First-principles data

Within r2SCAN, a dilute Fe dopant in discandium carbide (space group P3̄m1) is found to have a ΔH_sol(Fe on Sc site) of 1.58 eV, an enthalpy of solution of Fe substituting for Sc at the solubility limit of 1.70 eV, a volume change per Fe atom substituting for Sc of -8.0 Å3 and a Fe_Sc–vacancy binding energy of 0.23 eV.